First-principles data

TiSn$_{2}$S$_{3}$Se$_{3}$, freestanding sheet | SCAN | calculated band gap: 0.4 eV
WMoO$_{4}$ (Cmmm, orthorhombic) | r2SCAN | density of states at the Fermi level: 0.281 states/eV per atom
ScGe$_{2}$SbTe$_{5}$ (P3m1, trigonal), (0001) biaxial strain, ε = +3% | rev-vdW-DF2 | calculated band gap: 0.3 eV
cubic perovskite CsCaF3 (Pm-3m) | r2SCAN | volume: 18 Å³/atom
HfTiS$_{4}$ (P$\bar{3}$m1, trigonal) | SevenNet-l3i5+D3(BJ) (machine-learned potential) | elastic constant C44: 19.39 GPa | Poisson's ratio (Hill average): 0.206
RuRhCo$_{2}$ (P3m1, trigonal) | PET-OMat-S (machine-learned potential) | bulk modulus: 216 GPa
La2ZnTiO6 (Fm-3m) | PBEsol | formation energy: -3.0 eV/atom
HfRe$_{2}$ (P6$_{3}$/mmc, hexagonal) | r2SCAN | volume: 17 Å³/atom
perovskite potassium nickel trifluoride (Pm$\bar{3}$m, cubic), (001) biaxial strain, ε = +1.6% | PBE (remark: doubtful) | lowest optical phonon at the zone centre (negative if imaginary): 129.9 cm⁻¹
vanadium monoboride (Fm$\bar{3}$m, cubic) | PBEsol | density of states at the Fermi level: 0.260 states/eV per atom | mean Fermi velocity: 4.386 10⁵ m/s
Sn4GeS3Te2 (Cm), +4.5% uniaxial strain along [010] | PBEsol | energy relative to the unstrained cell: 9.194 meV/atom | uniaxial stress, positive in tension: 2.573 GPa
Ag$_{3}$Sb (Pmm2, orthorhombic) | LDA | density of states within about 0.2 eV of the Fermi level: 0.281 states/eV per atom | mean Fermi velocity: 9.591 10⁵ m/s
CdHgSTe (P3m1, trigonal), (0001) biaxial strain, ε = +1.6% | Stillinger-Weber (force field) (remark: without LO-TO splitting) | highest zone-center phonon: 319 cm-1
HfTiZr$_{2}$O$_{8}$ (P$\bar{4}$2m, tetragonal) | GW (G0W0 from PBE) | calculated band gap: 5.2 eV
HfW$_{2}$N$_{3}$ (P2/m, monoclinic) | optB88-vdW | calculated band gap: 0.0 eV
ZrTaCN (R3m, rhombohedral), (0001) biaxial strain, ε = +4.5% | PBE | lattice constant a: 3.353 Å | lattice constant c: 15.31 Å | density: 9.965 g/cm³ | mean distance to the nearest neighbour: 2.291 Å | shortest distance from Zr to its first shell of neighbours: 2.341 Å | longest distance from Zr to its first shell of neighbours: 2.370 Å
MgHg$_{2}$Zn$_{2}$S$_{5}$ (Imm2, orthorhombic) | PBE | formation energy: -0.6 eV/atom
Na2TaNbO6 (Amm2), +2.4% uniaxial strain along [010] | PBE | energy relative to the unstrained cell: 4.219 meV/atom | uniaxial stress, positive in tension: 4.462 GPa
magnesium metagermanate (C2/m, monoclinic), (001) biaxial strain, ε = -2% | PBEsol | mean in-plane stress, positive in tension: -5.863 GPa
Hf$_{2}$TiSiO$_{8}$ (I$\bar{4}$m2, tetragonal), +1.2% [110] uniaxial strain | HSE03 | calculated band gap: 5.3 eV
Ag3Au3Sn2 (R-3m) | PET-OMat-S (machine-learned potential) | formation energy: 0.0 eV/atom
PbSbS$_{2}$Br (C2/m, monoclinic), +1% [100] uniaxial strain | PBEsol | lowest optical phonon at the zone centre (negative if imaginary): 19.29 cm⁻¹ | mean electronic relative permittivity: 10.47 | long-wavelength refractive index (mean over directions): 3.236
cubic perovskite BaRuO3 (Pm-3m), at 6 GPa | PBE | density of states within about 0.2 eV of the Fermi level: 0.630 states/eV per atom | spin polarisation near the Fermi level: 0.91 % | largest spin moment on one atom: 0.731 μB
MgZn$_{3}$O$_{4}$ (P3m1, trigonal), (0001) biaxial strain, ε = +2% | r2SCAN | electron effective mass: 0.24 m_e
Cd2SSe (P3m1), +1.5% uniaxial strain along [0001] | Stillinger-Weber (force field) | energy relative to the unstrained cell: 1.824 meV/atom | uniaxial stress, positive in tension: 1.552 GPa
Nb$_{5}$P$_{6}$ (P6$_{3}$/mcm, hexagonal), (0001) biaxial strain, ε = +1.5% | PET-MAD-S 1.6 (machine-learned potential) | volume: 17 Å³/atom
VSeO$_{4}$ (P2$_{1}$/c, monoclinic), antiferromagnetic order between adjacent (010) planes | PBE | largest spin moment on one atom: 1.121 μB
Ge$_{5}$Si$_{11}$ (Pm, monoclinic) | LDA (remark: doubtful: it includes the strain energy of another functional's geometry) | formation energy: 0.0 eV/atom
FeGeSi (Fmmm, orthorhombic), (001) biaxial strain, ε = -1.5% | PBEsol | lattice constant a: 4.715 Å | lattice constant b: 7.874 Å | lattice constant c: 8.146 Å | density: 6.877 g/cm³ | mean distance to the nearest neighbour: 2.414 Å | shortest distance from Ge to its first shell of neighbours: 2.463 Å
Cr3Nb3C4 (P-3m1), at 5 GPa | PBE | density of states within about 0.2 eV of the Fermi level: 0.936 states/eV per atom
Cu$_{2}$AgIn (F$\bar{4}$3m, cubic) | PET-OMat-S (machine-learned potential) | formation energy: 0.1 eV/atom
tetragonal perovskite SRO (I4/mcm, tetragonal), (001) biaxial strain, ε = -1% | PBE | lattice constant a: 5.498 Å | lattice constant c: 8.099 Å | density: 6.421 g/cm³ | mean distance to the nearest neighbour: 2.105 Å | shortest distance from Ru to its first shell of neighbours: 1.981 Å | longest distance from Ru to its first shell of neighbours: 2.025 Å [experiment: unstrained SrRuO3 (orthorhombic, Pnma): density = 6.484 g/cm³]